formula, symmetry, system, method, remark, result
"N2O/H/Si0.5Ge0.5(100)-(2×1) with 1 ML H, i.e. one H per surface dimer atom", -, "coverage 0.82 per nm², reacted: split into N2 (unbound) and O (on Si), 1 N-O bond opened", r2SCAN+rVV10, not checked against measurements; one random arrangement of the alloy; other products may be lower, "reactive chemisorption energy, gas-phase reference (negative = exothermic) -4.11 eV"
gas-phase ligand exchange Ru(C2H5)Cp(CO)2 + AlI3 → RuCpI(CO)2 + Al(C2H5)I2, -, -, transition-state theory with Eckart tunneling on ωB97M-V//ωB97X-D3(BJ), not checked against measurements, log10(k_∞/k_coll) at 100 °C -8.5; log10(k_∞/k_coll) at 200 °C -8.2; log10(k_∞/k_coll) at 300 °C -8.0; log10(k_∞/k_coll) at 400 °C -7.8
Mg/Hf co-substituted wurtzite AlN with cation-site fractions of 16.7% Mg and 16.7% Hf, -, "(0001) epitaxial film, -2% biaxial strain, alloy modeled by one Al32Mg8Hf8N48 SQS", DFT (LDA), the same calculation in r2SCAN+rVV10 missed its lab check, "optical dielectric constant normal to the c-axis 5.14; ε_∞,∥ 5.41"
5-layer stack of BN in Ab Ca Bc Cb Ba stacking, -, "site order: bottom to top, uppercase = anion", rev-vdW-DF2, not checked against measurements, lattice constant set equal to that of the freestanding monolayer 2.509 Å; interlayer binding energy per interface 21.29 meV/Å^2; ΔV (top vacuum − bottom vacuum) -141.6 mV; 2D electric polarization along the upward surface normal -1.254 pC/m
SiBr2I2 adsorbed on Si-terminated C49-TiSi2(021) (axes a < c < b), -, -, rev-vdW-DF2, "this method missed its lab check; some starts fell apart, so it may be short-lived", adsorbate binding energy (negative = attractive) -0.57 eV; formation energy w.r.t. HBr(g) + SiH4(g) + HI(g) + H2(g) -3.38 eV
gas-phase dissociation GaMe2Br → GaMeBr + CH3, -, -, r2SCAN-D4//ωB97X-D3(BJ), not checked against measurements, "bond strength (BDE, 0 K) 2.91 eV"
one Mg atom on free-standing pristine monolayer 1T-ZrS2, -, "where it lands, in a periodic sheet of 48 atoms", r2SCAN+rVV10, the spin state depends on the k-mesh, "highest occupied eigenvalue aligned to the electrostatic vacuum potential on the atom's side -4.69 eV; absolute LUMO level on the vacuum scale, atom side -4.61 eV"
Mo(CH2CHCH2)Cp(CO)2 adsorbed on Mo(110) precovered with 4.6 NH per nm², -, periodic surface cell of 1.75 square nanometres, RPBE//rev-vdW-DF2, the same calculation in rev-vdW-DF2 missed its lab check on clean surfaces; it may split as it lands, weakening of adsorption relative to the clean surface (positive if weaker) 0.58 eV
aqueous cleavage of the Si-O bond of SiF2-O in the ring SiF2O(SiH2O)3 (a cluster model of SiO2) by acid hydrolysis with H3O⁺, -, "extra explicit waters: 3, etchant: 1 M, mechanism: associative", LC-ωPBE-D3(BJ)/SMD//B3LYP-D4, "this method missed its lab check; the change with temperature is unreliable; probably too high, as the hydronium must stay beside the bond", "log₁₀(k_TST/s⁻¹) per bond (80 °C, [etchant] = 1 M) -0.7; log₁₀(k_TST/s⁻¹) per bond (160 °C, [etchant] = 1 M) -0.4"
"hydroxylated α-cristobalite SiO2(101) (single silanols, 4.9 OH/nm²)", -, "O atom (in CH3Cl3MoO; bonded to C and Mo) of the adsorbed product of the step O-MoCl4* + MeOH → O-MoCl3(OMe)* + HCl (earlier: MoCl5 binds at O-H and loses Cl as HCl), at a coverage of 0.61/nm²", r2SCAN on r2SCAN+rVV10 geometries, the product may have lower forms, "Q_Bader of O (ground state) -1.01 e; Bader atomic charge q(O) in the core-hole final state, hole charge counted -0.67 e; core-hole-induced increase in the adsorbate's Bader electron count (overestimates CT) 0.25"
isolated neutral Li–W atom pair, -, "vs. E_cm, classical scattering on the repulsive part of V(r), lowest state found", scalar-relativistic ωB97M-V, not checked against measurements, MTCS at 100 eV 2.10 Å²; MTCS at 300 eV 1.14 Å²; MTCS at 1000 eV 0.516 Å²; MTCS at 3000 eV 0.218 Å²
a 2-atom Ag cluster on W(110), -, "lowest form found, unreacted with the surface", RPBE, the same calculation in r2SCAN+rVV10 missed its lab check, binding energy per atom relative to isolated adatoms (positive = bound) 0.01 eV; detachment energy of one atom to an isolated adatom 0.03 eV; E/atom above the bulk metal -0.31 eV; average energy per atom needed to remove all atoms of the cluster from the surface to vacuum as free atoms 2.33 eV
cubic C, Fd-3m, "under (001)[100] shear, all other stress components relaxed", DFT-r2SCAN, -, "min. phonon freq. (21% shear strain, small-supercell q-points, excl. Γ acoustic modes, imaginary if < 0) 16.72 THz; min. phonon freq. (28% shear strain, small-supercell q-points, excl. Γ acoustic modes, imaginary if < 0) 12.89 THz"
"freestanding (0001)-oriented film of wurtzite AlN (P63mc, 6 cation layers thick)", -, "(2×2) surface cell of 33 Å², F⁻ added to the positive face and H⁺ to the negative face, 4 of each", LDA on r2SCAN+rVV10 geometries, "not checked against measurements; unsure, as the film's gap is nearly or fully closed in r2SCAN+rVV10; sensitive to the arrangement of H", vacuum level offset ΔE_vac (positive polar face minus negative polar face) 5.19 eV
O vacancy with added H near the interface of orthorhombic Hf0.5Zr0.5O2(100) on amorphous SiO2, -, "0.3 Å deep in the o-phase Hf0.5Zr0.5O2, relative to interface 1", DFT-HSE06, one site in one model; the passivant doesn't stay bonded at the defect; includes a wider rearrangement of the stack; its depth differs with its charge; not checked against measurements, passivation reaction energy (negative if exothermic) exchanging atoms with H2 molecules (Fermi level at mid-gap of orthorhombic Hf0.5Zr0.5O2) -0.96 eV
In-Zn-O in the amorphous phase (In:Zn at. ratio 1:1), -, "O atom (bonded to 2 In and 1 Zn; to 1 In and 2 Zn without the defect; 2.36 Å from the defect) at interstitial H (charge -1; as H on metal; nearest metals Zn at 1.6 Å, In at 2.1 Å, In at 2.3 Å, Zn at 2.6 Å and Zn at 3.1 Å)", LAK on r2SCAN geometries, such values missed their lab check; a learned potential made the glass; usually not the lowest form at this charge; includes a lasting rearrangement of the glass, ¹⁷O quadrupolar coupling constant C_Q 3.52 MHz